Computed values

Compound, Case, Method, Remark, Density of atomic contacts across the interface between film-side O and electrode-side Ir [per nm²], Minimum O(film)–Ir(electrode) interatomic distance d_min [Å], Mean separation of film O and electrode Ir atoms in contact across the interface [Å], Density of atomic contacts across the interface between film-side Ti and electrode-side Ir [per nm²], Minimum Ti(film)–Ir(electrode) interatomic distance d_min [Å], Mean separation of film Ti and electrode Ir atoms in contact across the interface [Å]
metal-ferroelectric-metal stack of (001)-oriented P4mm BaTiO₃ and Ir(001) electrodes at zero bias, "17 cation planes thick, ending in TiO2, fcc Ir strained to fit the film, abrupt single-domain model, at the interface that the polarization points away from", r2SCAN+rVV10, not checked against measurements, 12.7, 2.04, 2.04, 25.4, 2.85, 2.85